We ran PBEsol on tetragonal Nd1 Sc1 Si1 [I4/mmm] (remark: 4f moments left out; the magnetic order is undecided) and found that its maximum magnetic moment on an individual atom is 0.15 μ_B, its magnetization is 0.10 T, its absolute spin polarisation at the Fermi level is 10 % and its energy of the lowest non-ferromagnetic order relative to the ferromagnetic state is 4 meV per magnetic atom.
When monoclinic Pb23 Sn8 Te32 V1 [Cm] is calculated with r²SCAN+rVV10 (remark: the magnetic order is undecided), the maximum magnetic moment on an individual atom is 2.73 μ_B, the magnetization is 0.02 T and the energy of the lowest non-ferromagnetic order relative to the ferromagnetic state is -1 meV per magnetic atom.
When orthorhombic B4 Cr1 Y1 [Pbam] is calculated with r²SCAN+rVV10, the maximum magnetic moment on an individual atom is 1.63 μ_B, the magnetization is 0.00 T, the absolute spin polarisation at the Fermi level is 0.00 % and the energy of the lowest non-ferromagnetic order relative to the ferromagnetic state is -219 meV per magnetic atom.
When monoclinic Ca1 Cr1 Nb1 O6 Sr1 [Pc] is calculated with PBEsol, the maximum magnetic moment on an individual atom is 2.15 μ_B, the magnetization is 0.00 T and the energy of the lowest non-ferromagnetic order relative to the ferromagnetic state is -66 meV per magnetic atom.